r²SCAN + T-matrix gives W at an interstitial site (Wᵢ) in cubic diamond (carbon) (uncharged) (remark: not checked against measurements) a minimum resonant phonon-scattering frequency, sharp or broad, from the phase shifts δ(ω) of 5.2 THz. PBEsol on r²SCAN+rVV10 geometries gives a substrate-free (0001) slab of 4 cation planes cut from hexagonal La₂O₃ (space group P-3m1) (1 × (O → 2 Cl) on every face per 53 Å² cell, 2×2 surface cell, indices w.r.t. the 3.9 × 3.9 × 6.1 Å cell) (remark: not checked against measurements; the film left that phase as it relaxed, and what it became depends on the search) a slab excess energy over the bulk crystal and isolated HCl and H₂O at 0 K, divided by the combined area of both faces of 0.032 J/m², an energy relative to the bulk hexagonal (P-3m1) phase and free HCl and H2O at 0 K of 13.4 meV per cation, a reaction energy relative to the bare film per O replaced by 2 Cl, consuming HCl and releasing H₂O (negative if favorable) of -2.541 eV and a magnitude of the vacuum-level offset between the two faces of 0.00 eV. DFT-r2SCAN predicts that the Si–F complex (Si_Y–F_O) in cubic yttrium sesquioxide (Ia3̄) (charge +2, C1 symmetry, local vibrational mode: the 3rd highest of 4, mainly a stretch of O-Si) (remark: its lab check passed, but had no case like this) has a harmonic frequency of 762 cm^-1, a harmonic LVM frequency ω with ³⁰Si instead of ²⁸Si as the defect Si atom of 753 cm^-1 and a ¹⁸O-labelled mode wavenumber in the harmonic approximation (label replacing one ¹⁶O at 1.69 Å from the Si of the defect) of 742 cm^-1. r²SCAN+rVV10//rev-vdW-DF2 gives the reaction SiH2Cl2* → SiH2Cl* + Cl* on Co/Si-terminated CoSi(100) precovered with 0.6 iPr-dad per nm² (1.56 nm² cell, iPr-dad: 1,4-diisopropyl-1,4-diazabutadiene) (remark: the same calculation in rev-vdW-DF2 missed its lab check on clean surfaces' barriers; the barrier may be far too high, as the path may not begin at the reactant's lowest pose; the slab's lower magnetic state isn't used) a TS energy vs. gas-phase reactant of -1.65 eV.